Calculated properties

crystal; space group; case; functional; WF [eV]
RhAu4; -; (101)-oriented film, about 10 Å thick ({531} on the underlying cubic axes), with Pt for the outermost Au; HISS+SOC; 5.39
Y2Pt2In (100); P4/mbm, #127; 3.8 Å film; SCAN+rVV10; 2.90